Calculated properties

- CaHgO2 [R-3m], holes: HSE06 + spin-orbit coupling maximum S²σ/τ at 300 K 11 ×10¹⁰ W/(m K² s), maximum S²σ/τ at 600 K 33 ×10¹⁰ W/(m K² s), maximum S²σ/τ at 900 K 54 ×10¹⁰ W/(m K² s)
- Li4Sr3Sb4 [Immm], electrons: HSE06 + spin-orbit coupling maximum S²σ/τ at 300 K 3.6 ×10¹⁰ W/(m K² s), maximum S²σ/τ at 600 K 9.9 ×10¹⁰ W/(m K² s), maximum S²σ/τ at 900 K 15 ×10¹⁰ W/(m K² s)
- double perovskite Cs2NaScF6, conduction-band electrons: HSE06 + spin-orbit coupling (remark: The electrons are so heavy that they may hop rather than move in bands, which the calculation assumes) maximum S²σ/τ at 300 K 11 ×10¹⁰ W/(m K² s), maximum S²σ/τ at 600 K 8.3 ×10¹⁰ W/(m K² s), maximum S²σ/τ at 900 K 6.6 ×10¹⁰ W/(m K² s)
- rock-salt CaS [Fm-3m], holes: r2SCAN + spin-orbit coupling maximum S²σ/τ at 300 K 9.3 ×10¹⁰ W/(m K² s), maximum S²σ/τ at 600 K 29 ×10¹⁰ W/(m K² s), maximum S²σ/τ at 900 K 53 ×10¹⁰ W/(m K² s)
- InGa3N4 [P3m1], holes: HSE06 + spin-orbit coupling maximum S²σ/τ at 300 K 11 ×10¹⁰ W/(m K² s), maximum S²σ/τ at 600 K 21 ×10¹⁰ W/(m K² s), maximum S²σ/τ at 900 K 30 ×10¹⁰ W/(m K² s)
- SrSn(PO4)2 [C2/c], holes: HSE06 + spin-orbit coupling maximum S²σ/τ at 300 K 7.7 ×10¹⁰ W/(m K² s), maximum S²σ/τ at 600 K 17 ×10¹⁰ W/(m K² s), maximum S²σ/τ at 900 K 20 ×10¹⁰ W/(m K² s)
- Zn3BeSe4 [P-43m], holes: r2SCAN + spin-orbit coupling (PF/τ)_max (600 K, abs(S) ≥ 100 μV/K) 29 ×10¹⁰ W/(m K² s)
- Ag2HgGeTe2Se2 [Fmm2], holes: r2SCAN + spin-orbit coupling (remark: The undoped crystal's own electrons and holes change the coefficient by 10 μV/K or more up to 10¹⁹ per cm³ at 300 K, up to 10²⁰ at 600 K and up to 10²⁰ at 900 K, and the second set's often at heavier doping and lower temperature too. Those values, of which some even have their sign reversed, hang on the overlap, and on giving electrons and holes the same relaxation time. r2SCAN can close a real gap. HSE06 gives these bands a gap of 0.20 eV) maximum S²σ/τ at 300 K 15 ×10¹⁰ W/(m K² s), maximum S²σ/τ at 600 K 36 ×10¹⁰ W/(m K² s), maximum S²σ/τ at 900 K 49 ×10¹⁰ W/(m K² s)
- ScBr3 [R-3], conduction-band electrons: HSE06 + spin-orbit coupling maximum S²σ/τ at 300 K 24 ×10¹⁰ W/(m K² s), maximum S²σ/τ at 600 K 31 ×10¹⁰ W/(m K² s), maximum S²σ/τ at 900 K 30 ×10¹⁰ W/(m K² s)
- benitoite-type BaZrSi3O9, conduction-band electrons: HSE06 + spin-orbit coupling maximum S²σ/τ at 300 K 15 ×10¹⁰ W/(m K² s), maximum S²σ/τ at 600 K 24 ×10¹⁰ W/(m K² s), maximum S²σ/τ at 900 K 29 ×10¹⁰ W/(m K² s)
- Ba2Pt3O8 [C2/m], holes: r2SCAN + spin-orbit coupling (remark: The undoped crystal's own electrons and holes change the coefficient by 10 μV/K or more up to 10¹⁸ per cm³ at 900 K, and the second set's often at heavier doping and lower temperature too. Those values hang on the gap, and on giving electrons and holes the same relaxation time. r2SCAN usually makes a gap too narrow. HSE06 gives these bands a gap of 2.56 eV) maximum S²σ/τ at 300 K 7.5 ×10¹⁰ W/(m K² s), maximum S²σ/τ at 600 K 15 ×10¹⁰ W/(m K² s), maximum S²σ/τ at 900 K 18 ×10¹⁰ W/(m K² s)
- As2TeSe2 [R3m], holes: r2SCAN + spin-orbit coupling (remark: The undoped crystal's own electrons and holes change the coefficient by 10 μV/K or more up to 10¹⁸ per cm³ at 600 K and up to 10¹⁹ at 900 K, and the second set's often at heavier doping and lower temperature too. Those values, of which some even have their sign reversed, hang on the gap, and on giving electrons and holes the same relaxation time. r2SCAN usually makes a gap too narrow. HSE06 gives these bands a gap of 0.69 eV) maximum S²σ/τ at 300 K 26 ×10¹⁰ W/(m K² s), maximum S²σ/τ at 600 K 63 ×10¹⁰ W/(m K² s), maximum S²σ/τ at 900 K 100 ×10¹⁰ W/(m K² s)